With hybrid DFT (HSE06), we obtain for a Ga vacancy near the interface of pseudomorphic Al0.5Ga0.5N on GaN(0001) (4.2 Å into the GaN from interface 2, the N face, (000-1), of GaN against Al0.5Ga0.5N, at a site bonded to 4 N) (remark: one site in one model; a metastable level; the defect moves or rebonds away from this site; a broken-symmetry spin state; this method missed its lab check) a trap energy E$_T$ − E$_V$ for the +2/+1 transition, with respect to the GaN valence band of 0.93 eV, a trap level (+2/+1) below E$_C$ of GaN of 2.28 eV, a trap energy E$_T$ − E$_V$ for the +2/+1 transition, with respect to the Al$_{0.5}$Ga$_{0.5}$N valence band of 1.20 eV and a trap level (+2/+1) below E$_C$ of Al$_{0.5}$Ga$_{0.5}$N of 2.95 eV.

With TASK, we obtain for V_O defect in the interface region of Al$_2$O$_3$ on GaN(0001) (2.7 Å deep in a-Al$_2$O$_3$ on Ga-face GaN (0001), interface 1) (remark: one site in one model; a metastable level in HSE06; a nearby site is lower; a lower state of another sort isn't counted; the carrier is trapped on other atoms nearby; the same calculation in HSE06 missed its lab check) a trap energy E$_T$ − E$_V$ for the +1/0 transition, with respect to the GaN valence band of 2.81 eV.

With TASK, we obtain for interstitial H in the near-interface region of the Al$_2$SiO$_5$/GaN(0001) system (interface 1: amorphous Al$_2$SiO$_5$ on the (0001) Ga-terminated face of GaN, site 1.8 Å into the Al$_2$SiO$_5$, bonded to 1 O at q = +1, to 1 Si at q = -1) (remark: one site in one model; one charge is only metastable; the H stays a proton, with its electrons on the stack's own atoms; its depth differs with its charge; the same calculation in HSE06 missed its lab check) a trap energy E$_T$ − E$_V$ for the +1/0 transition, with respect to the GaN valence band of 4.33 eV.

With TASK, we obtain for a V_N–F pair near the SiO$_2$/GaN(1$\bar{1}$00) heterointerface (GaN side of interface 1, d = 0.5 Å) (remark: one site in one model; a metastable level in HSE06; the same calculation in HSE06 missed its lab check) a trap energy E$_T$ − E$_V$ for the +2/+1 transition, with respect to the GaN valence band of 1.57 eV and a trap energy E$_T$ − E$_V$ for the +1/0 transition, with respect to the GaN valence band of 1.17 eV.

Calculations on V_N defect in the interface region of Si$_3$N$_4$ on GaN(1$\bar{1}$00) (0.5 Å deep in GaN from interface 2, site coordinated by 3 Ga and 1 Si) with hybrid DFT (HSE06) (remark: one site in one model; this method missed its lab check) yield a trap energy E$_T$ − E$_V$ for the +1/0 transition, with respect to the GaN valence band of 2.41 eV, a trap level (+1/0) below E$_C$ of GaN of 0.80 eV, a (+1/0) charge transition level above the a-Si$_3$N$_4$ VBM of 1.40 eV, a conduction band minimum of amorphous Si$_3$N$_4$ minus the (+1/0) charge transition level of 3.04 eV, a trap energy E$_T$ − E$_V$ for the 0/-1 transition, with respect to the GaN valence band of 2.44 eV and a trap level (0/-1) below E$_C$ of GaN of 0.77 eV.